* NbNi7 (P-6m2): AM05 (remark: doubtful: the average over energy may be far from the value at the Fermi level itself, and can even change the other way) density of states N(E) averaged over approximately EF ± 0.4 eV 1.439 states/eV per atom
* Ba2AgGa3 (Fmmm): r²SCAN lattice parameter along the a axis 9.083 Å, b lattice parameter 9.806 Å, c 15.76 Å
* MgNbPt2 (P4/mmm), neutral H interstitial, 32-atom supercell: vdW-DF-cx density of states N(E) averaged over approximately EF ± 0.4 eV 0.423 states/eV per atom
* Gd2S3-type scandia: r²SCAN lattice parameter along the a axis 5.613 Å, b lattice parameter 3.049 Å, c 12.07 Å, ρ_calc 4.436 g/cm³, average nearest-neighbour interatomic distance 2.093 Å, average bond length from Sc to its 7 closest atoms 2.202 Å; vs measured: Sc2O3 (cubic, Ia-3): density = 3.86 g/cm³ (293 K)